First-principles data

shorted metal/ferroelectric/metal capacitor with P4mm PbTiO₃ (001) on SrO-ended SrRuO₃(001) (bottom) and under SrO-ended SrVO₃(001) (top), 17 cation planes thick, ending in TiO2, cubic perovskite SrRuO3 and cubic perovskite SrVO3 strained to fit the film, abrupt single-domain model, polarized away from the top interface by r²SCAN+rVV10 (remark: not checked against measurements; carriers spilled into the film in r2SCAN+rVV10, so barriers and fields reflect a pinned band edge, not the interface) → Pz(E = 0) of the mid-film structure 62.2 μC cm⁻², displacement field D in the middle of the film 59.9 μC cm⁻²
α-quartz O₂Si, B–Zr complex (BSi–ZrSi), charge 0, spin 1/2, about C1 symmetry, nucleus: Si with 4 O at 1.60 to 1.62 Å, 3.32 Å from the atom with the most spin by DD-PBE0 on HSE06 geometries (remark: the isotropic part lacks core polarization) → Fermi-contact hyperfine coupling a for silicon-29 0.50 MHz, ²⁹Si anisotropic HFCC A_aniso (A∥ = A_iso + 2A_aniso) -0.32 MHz